Calculated properties

| crystal | symmetry | system | method | result |
|---|---|---|---|---|
| CuO4Sn3 | P4mm | +3% biaxial (001) strain at constant perpendicular cell length | rev-vdW-DF2 | average DOS within approximately ±0.2 eV of the Fermi level 0.262 states/eV per atom; strain energy Es 17.54 meV per atom; avg. in-plane stress (+ = tension) 5.440 GPa |
| ordered NiGe0.25Si0.75 | R3 | (0001) biaxial strain, ε = +2.4% | DFT (r2SCAN) | average DOS within approximately ±0.2 eV of the Fermi level 0.331 states/eV per atom; strain energy Es 10.22 meV per atom; avg. in-plane stress (+ = tension) 5.558 GPa |
| δ-WN | P-6m2 | +0.75% uniaxial strain along [11-20] | DFT (PBEsol) | average DOS within approximately ±0.2 eV of the Fermi level 0.489 states/eV per atom; mean magnitude of the group velocity on the Fermi surface 7.285 10⁵ m/s; strain energy Es 0.916 meV per atom; uniaxial stress (+ tensile, − compressive) 4.087 GPa |
| B3N4Sc | Pmm2 | same cell size and shape as AlB3N4 | DFT (LDA) | average DOS within approximately ±0.2 eV of the Fermi level 0.171 states/eV per atom |